compound; symmetry; theory; computed VBM–CBM gap [eV]
In2Ag5F12; C2/m, monoclinic; hybrid DFT (HSE06); 1.7
Mn3CeRa4O12; R-3m, rhombohedral; r²SCAN+U; 2.4